DFT results

## alpha-quartz silica (space group P3221), Ir_Si
G0W0@r²SCAN + r²SCAN relaxation energies results
remark: spin-orbit coupling matters here, and is left out; less sure for a partly filled d or f shell; an unsure finite-size correction; the carriers may be the host's own; a charge may not be stable; the host's gap may be too narrow; not converged with the cell's size; not checked against measurements
ε(+/2+) − Ev: 1.18 eV